DFT results

## Na3NdBr6 (No. 146)
HSE results
remark: 4f levels left out
theoretical E_gap: 5.44 eV

## Sr4Ta6O19 (No. 197)
DD-r2SCANH with spin-orbit coupling results
bandgap difference (lowest direct − fundamental, DD-r2SCANH): 0.00 eV

## Y2ScN3 (No. 12)
r²SCAN results
mass density: 5.40 g/cm^3
decomposition energy ΔEd (compound minus competing phases): 56 meV per atom
energy of cohesion: 6.42 eV/atom

## MgPd6Ga (No. 65)
r²SCAN results
average volume per atom: 15.0 Å^3/atom